DFT results

- Au1 Ba1 (Pnma, no. 62), +1.5% uniaxial strain along [010], other dimensions held: r²SCAN-L average DOS within approximately ±0.2 eV of the Fermi level 0.655 states/eV per atom
- Nb2 O5 (C2/m, no. 12): rSCAN (remark: doubtful: a label or description may not fit the structure that was computed) directionally averaged hole effective mass (harmonic mean) 1.224 m₀
- Al1 K1 Te2 (P42/m, no. 84): mBJ electron effective mass 1.12 m₀
- Al1 Na1 Se2 (I-42d, no. 122): PBEsol electron effective mass 0.21 m₀
- C13H16Ru (P212121), at 8 GPa: LDA calculated band gap 3.02 eV
- Au1 S3 Ta1 (Cmcm, no. 63): HSE06 (remark: doubtful) calculated lowest direct band-gap energy E_dir 0.650 eV
- Mg2 O7 Ta2 (C2/m, no. 12), -1.5% uniaxial strain along [100]: DD-r²SCANH calculated lowest direct band-gap energy E_dir 6.958 eV, median optical excitation energy 12.03 eV
- Co1 Ge1 Mn1 (P63/mmc, no. 194): r²SCAN (remark: doubtful) mL (most magnetic element) 0.010 μ_B
- Li5BiO5 (C2/m): HSE06 calculated band gap 2.99 eV
- ordered Sc0.6In0.2Al0.2N (R3m, no. 160), +0.75% biaxial strain in the (10-10) plane: r²SCAN (remark: doubtful) electron effective mass 0.50 m₀
- Al1 As1 Au2 Se4 (I-4, no. 82): mBJ calculated band gap 1.12 eV
- RbKLiAs (P21/m): HSE06 mass per unit volume 2.662 g/cc, average nearest-neighbour interatomic distance 2.971 Å, lattice parameter a 6.383 Å, b lattice parameter 6.082 Å, length of lattice vector c 6.829 Å, β angle of the conventional unit cell 103.8 degrees